DFT results

With r2SCAN meta-GGA, we obtain for AgCuTlInSe<sub>4</sub> (I-4) a highest zone-centre vibration of the computed cell of 209.1 cm⁻¹ and an energy of mixing from AgCuIn2Se4 and AgCuTl2Se4 in the I-42m structure of 0.319 meV/atom.
With GGA-PBEsol, we obtain for LiGdPtGe<sub>2</sub> (I-4m2) a lowest optical phonon at the zone centre (negative if imaginary) of 83.93 cm⁻¹.
Calculations on BaRu<sub>2</sub>P<sub>2</sub> (Fmmm) with r2SCAN meta-GGA yield a calculated band gap of 0.0 eV.
With GGA-PBEsol, we obtain for HfMoGa (Imma) a formation energy of -0.4 eV/atom.
Calculations on Al<sub>3</sub>PAs<sub>2</sub> (Imm2) (under an applied pressure of 8 GPa) with PET-OMat-S (machine-learned potential) yield a volume of 21 Å³/atom.
Calculations on Sn<sub>3</sub>SSe<sub>5</sub> (P3m1) with HSE06+D3(BJ) yield a bulk modulus of 41 GPa.
With rVV10, we obtain for Hf<sub>2</sub>SnS<sub>3</sub>Se<sub>3</sub> (P3m1) (ε<sub>biax</sub> = +1.5% in the (0001) plane) a volume of 25 Å³/atom.
With DFT-LDA, we obtain for Mg<sub>3</sub>La<sub>3</sub>Cu<sub>2</sub>AuZn<sub>3</sub> (Imm2) a density of states within about 0.4 eV of the Fermi level of 0.562 states/eV per atom.